DFT results

Calculations on HfRhNiSn (F-43m) with PBEsol+DMFT yield a largest lasting moment of a d shell in the paramagnet of 0.102 μB, a largest instantaneous moment of a d shell of 1.165 μB and a mass enhancement of the quasiparticles of 1.212. With PBEsol+DMFT, we obtain for W4V2CN5 (P3m1) a largest lasting moment of a d shell in the paramagnet of 0.394 μB, a largest instantaneous moment of a d shell of 1.803 μB and a mass enhancement of the quasiparticles of 1.205. With PBEsol+DMFT, we obtain for AuCrS2 (R-3m) ((10-10) in-plane biaxial strain of +1%) a largest lasting moment of a d shell in the paramagnet of 3.125 μB and a largest instantaneous moment of a d shell of 3.332 μB. With PBEsol+DMFT, we obtain for K2Ag2TiS4 (C222) a largest lasting moment of a d shell in the paramagnet of 0.000 μB and a largest instantaneous moment of a d shell of 1.513 μB.